[r²SCAN] monoclinic ZrGa3 (C2/m, monoclinic): electronic density of states near the Fermi level (within about 0.4 eV) = 0.224 states/eV per atom
[GGA-PBEsol] rhombohedral AgGaSn2O6 (R3, rhombohedral), neutral Sn interstitial, 40-atom cell (remark: doubtful: the average over energy may be far from the value at the Fermi level itself, and can even change the other way): electronic density of states near the Fermi level (within about 0.4 eV) = 0.033 states/eV per atom
[GGA-PBEsol] CuZnS2 (P3m1), Ag substituting for Cu, under +2% of biaxial strain in the (0001) plane, 1 in 9: electronic density of states near the Fermi level (within about 0.4 eV) = 0.497 states/eV per atom
[r²SCAN] triclinic Rb (P1, triclinic), neutral vacancy (site 1 of 8), 24-atom cell: electronic density of states near the Fermi level (within about 0.4 eV) = 0.845 states/eV per atom
[GGA-PBEsol] trigonal Ti3CN2 (P-3m1, trigonal), substitutional S impurity at the N site, 1 in 8: electronic density of states near the Fermi level (within about 0.4 eV) = 0.376 states/eV per atom
[r²SCAN] trigonal Ti5NbN6 (P-3m1, trigonal), substitutional C impurity at the N site (site 2 of 3), 4.17% C: electronic density of states near the Fermi level (within about 0.4 eV) = 0.403 states/eV per atom
[r²SCAN] B1 ZrN, substitutional Hf impurity at the Zr site, 1 in 16: electronic density of states near the Fermi level (within about 0.4 eV) = 0.309 states/eV per atom
[DFT-LDA] tetragonal Ti2CN (I41/amd, tetragonal): electronic density of states near the Fermi level (within about 0.4 eV) = 0.315 states/eV per atom
[GGA-PBEsol] W2MoSi6 (Fmmm), neutral Mo-on-Si antisite (next to 1 Mo, 5 Si and 4 W), 27-atom cell: electronic density of states near the Fermi level (within about 0.4 eV) = 0.301 states/eV per atom
[GGA-PBE] trigonal Au2Cu2In3Sn (P3m1, trigonal): electronic density of states near the Fermi level (within about 0.4 eV) = 0.390 states/eV per atom
[GGA-PBEsol] trigonal CaZn2Sb2 (P-3m1, trigonal): electronic density of states near the Fermi level (within about 0.4 eV) = 0.066 states/eV per atom
[r²SCAN] tetragonal Ti2Cu (I4/mmm, tetragonal), substitutional Au impurity at the Cu site, 11.1% Au: electronic density of states near the Fermi level (within about 0.4 eV) = 0.650 states/eV per atom
[r²SCAN] monoclinic Hf2Ta2NbC5 (C2/m, monoclinic): electronic density of states near the Fermi level (within about 0.4 eV) = 0.276 states/eV per atom
[r²SCAN] trigonal TaNbCN (P3m1, trigonal): electronic density of states near the Fermi level (within about 0.4 eV) = 0.477 states/eV per atom
[GGA-PBEsol] wilkmanite (Ni3Se4): electronic density of states near the Fermi level (within about 0.4 eV) = 0.600 states/eV per atom
[AM05] tetragonal PdCoSi4 (P4/mmm, tetragonal), substitutional Cu impurity at the Co site, 25% Cu: electronic density of states near the Fermi level (within about 0.4 eV) = 0.297 states/eV per atom
[GGA-PBEsol] trigonal HfZrN2 (P-3m1, trigonal), substitutional Mo impurity at the Hf site, 1 in 8: electronic density of states near the Fermi level (within about 0.4 eV) = 0.295 states/eV per atom
[GGA-PBEsol] rhombohedral CuZn (R-3m, rhombohedral), neutral Cu vacancy defect, 32-atom cell: electronic density of states near the Fermi level (within about 0.4 eV) = 0.281 states/eV per atom
[revTPSS] orthorhombic NaAlSi (Cmme, orthorhombic), neutral Na interstitial, under -1% of biaxial strain in the (110) plane, 24-atom cell: electronic density of states near the Fermi level (within about 0.4 eV) = 0.161 states/eV per atom
[r²SCAN] hexagonal Mo3CrN4 (P-6m2, hexagonal), neutral Cr vacancy defect, 32-atom cell: electronic density of states near the Fermi level (within about 0.4 eV) = 0.411 states/eV per atom
[GFN1-xTB (tight binding)] hexagonal NbS2 (P63/mmc, hexagonal), neutral S interstitial, 24-atom cell (remark: doubtful): electronic density of states near the Fermi level (within about 0.4 eV) = 0.632 states/eV per atom
[r²SCAN] trigonal Co3Ni4Cu3 (P3m1, trigonal), substitutional Fe impurity at the Co site (next to 6 Co and 6 Ni), 16.7% Fe: electronic density of states near the Fermi level (within about 0.4 eV) = 0.730 states/eV per atom, electron spin polarization in an energy window around E_F = -57.07 %, total spin moment m_s of the cell = 16.71 Bohr magnetons, maximum local spin moment = 2.834 Bohr magnetons
[rSCAN] rhombohedral Ga2NAs (R3m, rhombohedral): electronic density of states near the Fermi level (within about 0.4 eV) = 0.116 states/eV per atom
[AM05] hexagonal ScAu3 (P63/mmc, hexagonal), neutral antisite Au on the Sc sublattice, 24-atom cell: electronic density of states near the Fermi level (within about 0.4 eV) = 0.475 states/eV per atom